| formula | symmetry | case | theory | result |
|---|---|---|---|---|
| monoclinic CsLiPbSe2 | C2/m, No. 12 | - | PET-OMAD-S+D3(BJ) (machine-learned potential) | lowest optical phonon at the zone centre (negative if imaginary) 26.64 cm⁻¹ |
| (11-20)-oriented trigonal MgCdZnSe3 surface | P3m1, No. 156 | t_film = 6.2 Å | PBEsol | electron affinity 3.79 eV |